Calculated properties

| formula | space group | theory | remark | result |
|---|---|---|---|---|
| NbMn4Si2 | P42/mnm, no. 136 | DFT-r2SCAN | - | largest local moment 2.61 μB; volume magnetization μ0M 0.00 T; spin polarization ratio at the Fermi energy (absolute value) 0.00 %; FM stabilisation energy against the most favourable competing order -203 meV per magnetic atom |
| CsRb2TlAt4(01-15) surface | R-3m, no. 166 | r2SCAN+rVV10 | - | surface energy 0.21 J/m^2 |
| chalcopyrite copper aluminium disulphide | I-42d, no. 122 | DFT-r2SCAN | - | ion-clamped dielectric constant (r²SCAN) 6.00 |
| Ti2CS | P63/mmc | DFT-r2SCAN | - | net spin moment 0.00 μB/atom |
| Ti2Co2H | Cmce, no. 64 | a learned potential, Reuss's bound at 300 K, on a structure that the potential relaxed and DFT didn't | - | Reuss-averaged bulk modulus BR at 300 K (ML potential) 149.3 GPa |
| MnFe6In5O18 | Pnnm, no. 58 | r2SCAN+U+rVV10 | - | volumetric mass density 6.01 g/cc; energy relative to the most stable decomposition products 31 meV/atom |
| Ni2Sb2Se5 | I4/mmm, no. 139 | r2SCAN+rVV10 | the magnetic order is undecided | net spin moment 0.00 μB/atom |
| SrYO2 | P2/m, no. 10 | DFT-r2SCAN | - | largest local moment 0.05 μB; volume magnetization μ0M 0.05 T; spin polarization ratio at the Fermi energy (absolute value) 44 % |
| BeGa2GeN4 | P3m1, no. 156 | DFT-r2SCAN | - | volumetric mass density 5.45 g/cc; energy relative to the most stable decomposition products 170 meV/atom; cohesive energy Ec 4.60 eV per atom |
| BaGeO2 | P-1, no. 2 | DFT-r2SCAN | - | theoretical energy band gap 0.25 eV |
| NiMn2Te4 | P21/c, no. 14 | r2SCAN+rVV10 | - | volumetric mass density 5.69 g/cc; energy relative to the most stable decomposition products 95 meV/atom; cohesive energy Ec 3.46 eV per atom |
| sodium tetrahydridogallate | P21/c, no. 14 | r2SCANh | the crystal is unstable | H2 removal energy averaged over the entire H2 content -0.13 eV per molecule |
| CuZn3Fe8O16 | C2, no. 5 | r2SCAN+U | the magnetic order is undecided | net spin moment 1.11 μB/atom |
| LiCaP | P4/nmm, no. 129 | an optimally tuned hybrid | - | theoretical energy band gap 2.06 eV |
| CdCr2Te2 | P-4m2, no. 115 | DFT-r2SCAN | - | net spin moment 0.03 μB/atom |
| Fe2Ga2VO8 | Cm | r2SCAN+U | - | volumetric mass density 4.88 g/cc; energy relative to the most stable decomposition products 27 meV/atom |